Computed values

We ran DFT (r2SCAN) on a substitutional Y impurity at the Si site in Si2 Ti1 (space group Fddd) and found that its Bader charge of Y is 1.20 e, its magnetic moment of Y is 0 μB, its relaxation volume is 16.9 Å³, its shortest Y-Ti distance is 2.72 Å and its shortest Y-Si distance is 2.76 Å.
We ran DFT (r2SCAN) on a substitutional Hf impurity at the Y site neighboring an O self-interstitial in bixbyite Y₂O₃ (charge +1, on the Y site with 6 O at 2.25 to 2.33 Å, atom: Y with 7 O at 2.24 to 2.51 Å, 2.5 Å from the defect) and found that its Bader charge of Y (ground state) is 2.22 e and its change in the Bader charge of Y (from the perfect crystal) is 0.02 e.
When an additional yttrium atom in the amorphous HfO₂ matrix (charge +3, mean over cells' lowest sites) is calculated with DFT (r2SCAN) (remark: a learned potential made the glass), the Bader charge of Y is 2.27 e and the net spin moment is 0.0 μB.
We ran DFT (r2SCAN) on an additional yttrium atom in the amorphous LaAlO₃ matrix (charge +3, mean over cells) (remark: a learned potential made the glass) and found that its Bader charge of Y (at the start of migration) is 2.20 e, its net spin moment (at the start of migration) is 0.0 μB, its distance from Y to its nearest atom (at the start of migration) is 2.19 Å and its strain energy of the glass (at the start of migration) is 6.38 eV.